DFT results

Q: What does r2SCAN meta-GGA give for neutral interstitial Te in HgZn2Te3 (Pm) (24-atom cell)?
A: The maximum change in position of a host atom is 1.371 angstrom.

Q: What does r2SCAN meta-GGA give for neutral interstitial H in CaTaPd6 (P4/mmm) (32-atom cell)?
A: The maximum change in position of a host atom is 0.072 angstrom.

Task: estimate the r2SCAN meta-GGA result for neutral interstitial H in Au6AgSn (P-6m2) (24-atom cell).
Answer: maximum change in position of a host atom 0.189 angstrom

Task: estimate the r2SCAN meta-GGA result for a neutral N interstitial in HfTa2Nb3N6 (P-6m2) (48-atom cell).
Answer: maximum change in position of a host atom 0.656 angstrom

Q: What does r2SCAN meta-GGA give for neutral interstitial Al in SrPtCuAl5 (Imm2) (32-atom cell)?
A: The maximum change in position of a host atom is 2.143 angstrom.

Task: estimate the r2SCAN meta-GGA result for neutral interstitial B in MgPd2Cu (P4/mmm) (32-atom cell).
Answer: maximum change in position of a host atom 0.316 angstrom

Task: estimate the r2SCAN meta-GGA result for a neutral H interstitial in Al3As2Sb (Pm) (48-atom cell).
Answer: maximum change in position of a host atom 0.552 angstrom

Task: estimate the r2SCAN meta-GGA result for a neutral B interstitial in Pt2Ni6Ge3Si5 (Pm) (32-atom cell).
Answer: maximum change in position of a host atom 0.288 angstrom

Task: estimate the r2SCAN meta-GGA result for neutral interstitial Sb in Ga5Al2As6Sb (R3m) (42-atom cell).
Answer: maximum change in position of a host atom 1.466 angstrom

Task: estimate the r2SCAN meta-GGA result for neutral interstitial C in Zr2TiN (Immm) (36-atom cell).
Answer: maximum change in position of a host atom 0.246 angstrom

Task: estimate the r2SCAN meta-GGA result for neutral interstitial O in HfZr2Zn3 (P4/mmm) (24-atom cell).
Answer: maximum change in position of a host atom 0.379 angstrom

Task: estimate the r2SCAN meta-GGA result for neutral interstitial O in Rh5GaS8 (I-4m2) (28-atom cell).
Answer: maximum change in position of a host atom 1.410 angstrom

Q: What does r2SCAN meta-GGA give for neutral interstitial Sn in ZrMn6GaSn5 (P-6m2) (39-atom cell)?
A: The maximum change in position of a host atom is 3.684 angstrom.

Task: estimate the r2SCAN meta-GGA result for neutral interstitial H in SrCa3Au4 (P4/mmm) (32-atom cell).
Answer: maximum change in position of a host atom 0.055 angstrom

Q: What does DFT (PBEsol) give for neutral interstitial Ga in In2Ga5As6Sb (Cm) (42-atom cell)?
A: The maximum change in position of a host atom is 0.212 angstrom.

Task: estimate the DFT (PBEsol) result for neutral interstitial H in LiBaBi (P63/mmc) (24-atom cell).
Answer: maximum change in position of a host atom 0.790 angstrom

Q: What does DFT (PBEsol) give for neutral interstitial Cu in TiCu3S4 (P-43m) (32-atom cell)?
A: The maximum change in position of a host atom is 0.086 angstrom.

Q: What does r2SCAN meta-GGA give for a neutral vacancy on the In sublattice (site 1 of 7) in In7NAs6 (R3m) (42-atom cell)?
A: The maximum change in position of a host atom is 0.357 angstrom.

Q: What does r2SCAN meta-GGA give for neutral interstitial H in Ti4Co7Ge6 (Im-3m) (34-atom cell)?
A: The maximum change in position of a host atom is 0.057 angstrom.

Task: estimate the r2SCAN meta-GGA result for neutral interstitial B in RuRhAl12 (Amm2) (28-atom cell).
Answer: maximum change in position of a host atom 0.321 angstrom

Q: What does r2SCAN meta-GGA give for neutral interstitial Ne in MgV2O6 (C2/m) (54-atom cell)?
A: The maximum change in position of a host atom is 0.060 angstrom.

Q: What does r2SCAN meta-GGA give for a neutral Ge antisite on the Cu site (8-fold site) in Ca2Cu3AlGe4 (P-4m2) (30-atom cell)?
A: The maximum change in position of a host atom is 0.141 angstrom.

Q: What does r2SCAN meta-GGA give for neutral interstitial P in La3PSe2 (C2/m) (36-atom cell)?
A: The maximum change in position of a host atom is 0.291 angstrom.

Task: estimate the r2SCAN meta-GGA result for neutral interstitial Mg in Ba2MgAu4Ge3 (P-4m2) (30-atom cell).
Answer: maximum change in position of a host atom 2.856 angstrom

Task: estimate the r2SCAN meta-GGA result for neutral interstitial C in BaZnBiSb (C2/m) (32-atom cell).
Answer: maximum change in position of a host atom 0.263 angstrom

Task: estimate the r2SCAN meta-GGA result for a neutral B interstitial in ScGe3 (Cmcm) (32-atom cell).
Answer: maximum change in position of a host atom 0.178 angstrom

Task: estimate the r2SCAN meta-GGA result for neutral interstitial N in Ta4AlS8 (I-4m2) (26-atom cell).
Answer: maximum change in position of a host atom 0.748 angstrom

Q: What does r2SCAN meta-GGA give for a neutral vacancy on the Ba sublattice in BaFeRhP2 (I-4m2) (25-atom cell)?
A: The maximum change in position of a host atom is 0.227 angstrom.

Q: What does r2SCAN meta-GGA give for a neutral vacancy on the Si sublattice in La5GeSi2 (Fmmm) (32-atom cell)?
A: The maximum change in position of a host atom is 0.196 angstrom.

Task: estimate the r2SCAN meta-GGA result for a neutral Cu interstitial in BaRuPtO6 (P312) (27-atom cell).
Answer: maximum change in position of a host atom 0.314 angstrom

Q: What does r2SCAN meta-GGA give for neutral interstitial H in In6AlAs6Sb (R3m) (42-atom cell)?
A: The maximum change in position of a host atom is 0.565 angstrom.

Q: What does r2SCAN meta-GGA give for neutral interstitial Ba in BaIrAlO6 (P312) (54-atom cell)?
A: The maximum change in position of a host atom is 0.556 angstrom.